Simulation summary

hydroxylated α-Al2O3(0001), with 15.3 bridging OH per nm², reaction OH* + MeSO3H → O3SMe* + H2O (surface group's replacement), 1.37 nm² cell
functional: RPBE//r²SCAN+rVV10
remark: not checked against measurements
precursor-state adsorption energy before reaction (negative = bound): -0.18 eV
overall reaction energy, from separated reactants to separated products: 0.08 eV

monolayer h-BN, reaction MoCl5 → MoCl4* + Cl* (dissociative adsorption), 1.35 nm² cell
functional: HSE06-D3(BJ)//r²SCAN+rVV10
remark: not checked against measurements
energy of adsorption of the unreacted species (exothermic taken as negative): -0.68 eV

H-passivated Si(001)-(2×1), reaction AsH3(g) + H* → AsH2* + H2(g) (exchange with a surface group; the two bonds swap partners) at a surface Ge atom next to Si, A = 2.36 nm² per surface cell
functional: RPBE//r²SCAN+rVV10
remark: not checked against measurements
precursor-state adsorption energy before reaction (negative = bound): 0.17 eV
overall reaction energy, from separated reactants to separated products: -0.27 eV
ΔE_rxn from the separated reactants to the adsorbed products, prior to desorption: -0.26 eV
energy of desorption of the gaseous product: -0.01 eV

clean β-Si3N4(0001) surface, etch step CH3Cl(g) → CH3 (on 1 N) + Cl (on 1 Si) (CH3Cl breaking its C-Cl bond), surface area of 1.50 nm² per cell
functional: HSE06-D3(BJ)//r²SCAN+rVV10
remark: not checked against measurements; the surface is metastable, as it has a lower form
adsorption energy of the unreacted molecule (negative = exothermic): -1.20 eV
E(product) − E(separated reactants): -2.77 eV

clean Ti(0001), etch step NF3(g) → 3 F (each on 3 Ti) + N (on 3 Ti) (NF3 breaking its N-F bond), surface area of 1.19 nm² per cell
functional: rev-vdW-DF2//r²SCAN+rVV10
remark: not checked against measurements; its electronic state is in doubt; r2SCAN+rVV10's magnetism here may be an artefact
adsorption energy of the unreacted molecule (negative = exothermic): -0.32 eV
E(product) − E(separated reactants): -17.28 eV

Cl-passivated Si(001)-(2×1), reaction PH3(g) + Cl* → PH2* + HCl(g) (exchange with a surface group; the two bonds swap partners) at a surface Si atom, A = 2.36 nm² per surface cell
functional: ωB97M-V//r²SCAN+rVV10 with a CCSD(T) cluster correction
remark: not checked against measurements
precursor-state adsorption energy before reaction (negative = bound): -0.15 eV
overall reaction energy, from separated reactants to separated products: 0.40 eV
ΔE_rxn from the separated reactants to the adsorbed products, prior to desorption: 0.69 eV

β-ZrF4(-111), ligand transfer F* + Hacac → acac* + HF, which hands acac to a top Zr atom (originally bonded to 6 F), 1.80 nm² cell
functional: rev-vdW-DF2//r²SCAN+rVV10
remark: not checked against measurements
adsorption energy of the unreacted molecule (negative = exothermic): -1.29 eV
net reaction energy including product desorption, relative to the separated reactants: -0.25 eV
ΔE_rxn (separated reactants → adsorbed products, before desorption): -0.35 eV
ΔE_des of the gaseous product: 0.10 eV

bare monoclinic HfO2(-111), reaction Hf(NMe2)4 → Hf(NMe2)3* + NMe2* (dissociative adsorption), 1.31 nm² cell
functional: r²SCAN+rVV10
remark: not checked against measurements
precursor-state adsorption energy before reaction (negative = bound): -3.91 eV
product energy referenced to the separated reactants, at the energetically preferred site found: -4.19 eV

otherwise clean GaAs(001)-β2(2×4), reaction PH3(g) + CH3* → PH2* + CH4(g) (exchange with a surface group; the molecule's H atom bonds to the surface group's C atom, and the rest of the molecule stays on the surface) at a surface Ga atom at the trench's edge, a neighbouring As bears H, 2.55 nm² cell
functional: ωB97M-V//r²SCAN+rVV10
remark: not checked against measurements
precursor-state adsorption energy before reaction (negative = bound): -0.78 eV
overall reaction energy, from separated reactants to separated products: 0.02 eV
ΔE_rxn from the separated reactants to the adsorbed products, prior to desorption: -0.28 eV
energy of desorption of the gaseous product: 0.30 eV

amorphous SiO2 with 4.1 Si-CH3 per nm², etch step (*O)2Si(CH3)2 + H2O(g) → (*O)2Si(CH3)(OH) + CH4(g) (H2O replacing CH3), at the Si that starts bonded to O at 1.64, O at 1.65, C at 1.84 and C at 1.85 Å, whose 1.85 Å bond breaks, 1.45 nm² cell
functional: r²SCAN+rVV10
remark: not checked against measurements; one patch of a glass that a learned potential made; one site of one small amorphous model
adsorption energy of the pre-reaction complex (negative if exothermic): -0.37 eV
ΔEr for the most favorable site identified (isolated reactants → isolated products): -1.90 eV

H-terminated Si(001)-(2×1) apart from the reaction site, with one subsurface P atom directly below the reaction site, reaction SiH2Cl2(g) → SiH2Cl* + Cl* (dissociative adsorption) at the two atoms of one dimer (bare Si and bare Si), A = 2.36 nm² per surface cell
functional: HSE06-D3(BJ)//r²SCAN+rVV10
remark: not checked against measurements
precursor-state adsorption energy before reaction (negative = bound): -0.47 eV

clean (110) face of In0.5Ga0.5P, reaction AsH3(g) → AsH2* + H* (dissociative adsorption; AsH2 goes to the Ga atom and H to the P atom) at two bonded surface atoms (bare Ga and bare P), A = 1.36 nm² per surface cell
functional: ωB97M-V//r²SCAN+rVV10
remark: not checked against measurements; one random arrangement of the alloy
precursor-state adsorption energy before reaction (negative = bound): -0.65 eV
energy of the product relative to the separated reactants: -0.98 eV

H-passivated Ge(100)-(2×1), each dimer atom bonded to one H, reaction Ge-H* + ZnEt2 → Ge-ZnEt* + C2H6 (ligand exchange on a hydrogen-ended surface), A = 1.28 nm² per surface cell
functional: ωB97M-V//r²SCAN+rVV10 with a CCSD(T) cluster correction
remark: not checked against measurements
precursor-state adsorption energy before reaction (negative = bound): -0.63 eV
overall reaction energy, from separated reactants to separated products: -1.26 eV
ΔE_rxn from the separated reactants to the adsorbed products, prior to desorption: -1.55 eV
energy of desorption of the gaseous product: 0.29 eV

(11-20) surface of α-AlF3, ligand transfer F* + Sn(acac)2 → acac* + SnF(acac), which hands acac to a top Al atom (originally bonded to 5 F), surface area of 1.39 nm² per cell
functional: RPBE//r²SCAN+rVV10
remark: not checked against measurements
adsorption energy of the unreacted molecule (negative = exothermic): -0.16 eV
net reaction energy including product desorption, relative to the separated reactants: -1.19 eV
ΔE_rxn (separated reactants → adsorbed products, before desorption): 0.48 eV
ΔE_des of the gaseous product: -1.67 eV

hydroxylated monoclinic ZrO2(001), with 7.5 bridging OH per nm², reaction O-H* + AlMe2(OiPr) → O-AlMe(OiPr)* + CH4 (first ligand exchange), 1.07 nm² cell
functional: HSE06-D3(BJ)//r²SCAN+rVV10
remark: not checked against measurements
precursor-state adsorption energy before reaction (negative = bound): -2.84 eV
overall reaction energy, from separated reactants to separated products: -2.83 eV
energy of the separated products relative to the separated reactants, at the best site found: -4.27 eV
ΔE_rxn from the separated reactants to the adsorbed products, prior to desorption: -3.05 eV
energy of desorption of the gaseous product: 0.22 eV

H-covered Si(001)-(2×1) whose reaction site has one C atom directly underneath, reaction PH3(g) + H* → PH2* + H2(g) (exchange with a surface group; the two bonds swap partners) at a surface Si atom, A = 2.36 nm² per surface cell
functional: HSE06-D3(BJ)//r²SCAN+rVV10
remark: not checked against measurements
precursor-state adsorption energy before reaction (negative = bound): -0.28 eV
overall reaction energy, from separated reactants to separated products: -0.32 eV
ΔE_rxn from the separated reactants to the adsorbed products, prior to desorption: -0.38 eV
energy of desorption of the gaseous product: 0.06 eV

TiN(111), with a full layer of NH in the places of the next N, etch step *Ti + *NH2 + HF(g) → *Ti-F + NH3(g) (HF turning NH2 into NH3; once the site has reacted with 1 HF), surface area of 0.93 nm² per cell
functional: RPBE//r²SCAN+rVV10
remark: not checked against measurements
adsorption energy of the unreacted molecule (negative = exothermic): -0.26 eV
net reaction energy including product desorption, relative to the separated reactants: -0.10 eV
E_rxn at the best site found, isolated reactants to isolated products: -1.57 eV
ΔE_rxn (separated reactants → adsorbed products, before desorption): -0.21 eV

bare Ru(0001), reaction MoO2Cl2 → MoOCl2* + O* (dissociative adsorption), 1.01 nm² cell
functional: RPBE//r²SCAN+rVV10
remark: not checked against measurements
precursor-state adsorption energy before reaction (negative = bound): -1.13 eV
product energy referenced to the separated reactants, at the energetically preferred site found: -1.23 eV

OH-terminated amorphous InGaZnO4 (6.9 OH/nm²), reaction O-InCl2* + H2O → O-InCl(OH)* + HCl (co-reactant's ligand exchange; following O-H* + InCl3 → O-InCl2* + HCl; the grafted In is bonded to three O of the surface), A = 1.16 nm² per surface cell
functional: ωB97M-V//r²SCAN+rVV10
remark: not checked against measurements; one patch of a glass that a learned potential made
precursor-state adsorption energy before reaction (negative = bound): -1.03 eV
overall reaction energy, from separated reactants to separated products: 0.62 eV

otherwise hydrogen-terminated silicon (001)-(2×1) with one gallium atom in the nearest equivalent top site not bonded to the reaction site, reaction B2H6(g) → BH3* + BH3(g) (dissociative adsorption) at the two atoms of one dimer (bare Si and bare Si), no H on Ga, 2.36 nm² surface cell
functional: RPBE//r²SCAN+rVV10
remark: not checked against measurements
precursor-state adsorption energy before reaction (negative = bound): 0.06 eV
overall reaction energy, from separated reactants to separated products: 0.17 eV

otherwise clean GaP(001) with the (2×4) mixed-dimer reconstruction, reaction PH3(g) + CH3* → PH2* + CH4(g) (exchange with a surface group; the molecule's H atom bonds to the surface group's C atom, and the rest of the molecule stays on the surface) at a surface Ga atom, neighbouring P site occupied by H, cell area 2.36 nm²
functional: RPBE//r²SCAN+rVV10
remark: not checked against measurements
precursor-state adsorption energy before reaction (negative = bound): -0.14 eV
overall reaction energy, from separated reactants to separated products: -0.66 eV
ΔE_rxn from the separated reactants to the adsorbed products, prior to desorption: -0.59 eV
energy of desorption of the gaseous product: -0.07 eV

hydroxylated wurtzite ZnO(0001) with 5.6 bridging OH/nm², reaction O-H* + ZnMe2 → O-ZnMe* + CH4 (first ligand exchange), A = 1.08 nm² per surface cell
functional: r²SCAN+rVV10
remark: not checked against measurements; the polar slab has an unscreened field
precursor-state adsorption energy before reaction (negative = bound): -1.14 eV
overall reaction energy, from separated reactants to separated products: -1.32 eV
ΔE_rxn from the separated reactants to the adsorbed products, prior to desorption: -1.58 eV
energy of desorption of the gaseous product: 0.25 eV